Calculated properties

We ran WC on PdSeS in P2_13, #198 (remark: doubtful: it includes the strain energy of another functional's geometry) and found that its PdSe2–PdS2 mixing energy (Pa-3 endmembers as reference) is 24.29 meV atom⁻¹.